In2Al5GaTe4S4 (Cm, monoclinic) (+2.4% biaxial strain parallel to (100)) was studied in PET-OMAD-S+D3(BJ) (machine-learned potential), where its mean atomic volume equals 25.4 Å^3/atom.
Within rev-vdW-DF2, WMo2S2Te4 (P3m1, trigonal) (uniaxial strain ε = +2% along [11-20]) is found to have a mean atomic volume of 23.6 Å^3/atom.
RuO4 (I-42m) was studied in HSE06+D3, where its mean atomic volume equals 16.7 Å^3/atom.
Within DFT (PBEsol), Ti2Si5C7 (R3m, rhombohedral) (-2.25% biaxial strain parallel to (0001)) is found to have a mean atomic volume of 10.7 Å^3/atom.
Sc3CoAg2 (Cmmm, orthorhombic) (+1.2% biaxial strain parallel to (001)) was studied in r2SCAN meta-GGA, where its mean atomic volume equals 18.4 Å^3/atom.
HgIn4Bi4Te (R3m, rhombohedral) was studied in DFT (PBEsol), where its mean atomic volume equals 37.4 Å^3/atom.
Within r2SCAN meta-GGA, YRu3AlSn (P6_3/mmc, hexagonal) is found to have a mean atomic volume of 18.2 Å^3/atom.
ordered AlAs0.75Sb0.25 (P-4m2, tetragonal) was studied in r2SCAN meta-GGA, where its mean atomic volume equals 24.4 Å^3/atom.
Within rev-vdW-DF2, Ta6Te3S (Amm2) (at 6 GPa) is found to have a mean atomic volume of 19.9 Å^3/atom.
HfSnSe2Te2 (Pm, monoclinic) (-1% biaxial strain parallel to (001)) was studied in r2SCAN+D3(BJ), where its mean atomic volume equals 29.1 Å^3/atom.
Within r2SCAN meta-GGA, Ga2Al6N6AsP (Cm, monoclinic) (uniaxial strain ε = +3% along [100]) is found to have a mean atomic volume of 13.2 Å^3/atom.
ordered Cd0.25Hg0.75S (R3m, rhombohedral) was studied in DFT (PBEsol), where its mean atomic volume equals 25.3 Å^3/atom.
Re2MoSe4Te2 (P3m1, trigonal) was studied in rVV10, where its mean atomic volume equals 24.1 Å^3/atom.
Within MACE-MPA-0 (machine-learned potential), BaSrZr2O6 (R3m, rhombohedral) (at 15 gigapascals) is found to have a mean atomic volume of 13.9 Å^3/atom.
Within MACE-MPA-0 (machine-learned potential), ZnGaAlSe4 (I-4) is found to have a mean atomic volume of 25.2 Å^3/atom.
Within TM, Pd2AgSn (P4/mmm) is found to have a mean atomic volume of 16.4 Å^3/atom.